Computed values

## an O vacancy with added 2 H near the interface of amorphous Al2O3 on amorphous InGa3Zn2O8, 0.4 Å into the amorphous Al2O3 from interface 2
HISS results
remark: one site in one model; a metastable level in HSE06; includes a wider rearrangement of the stack; the same calculation in HSE06 missed its lab check
Fermi level above the amorphous InGa3Zn2O8 VBM at which charge states +1 and 0 have equal formation energy: 1.54 eV

## O vacancy with 2 added F atoms near the amorphous HfO2/amorphous InGa3Zn2O8 interface, 0.1 Å into the amorphous HfO2 from interface 2
TASK results
remark: one site in one model; a metastable level in HSE06; the glass itself may hold the carrier; includes a wider rearrangement of the stack; the same calculation in HSE06 missed its lab check
Fermi level above the amorphous InGa3Zn2O8 VBM at which charge states +2 and +1 have equal formation energy: 0.11 eV
Fermi level above the amorphous InGa3Zn2O8 VBM at which charge states +1 and 0 have equal formation energy: 0.25 eV